CO2 (P42/mnm, No. 136) (at a pressure of 9 GPa) was studied in r2SCAN, where its H − H(P6222) equals 840.1 meV per atom.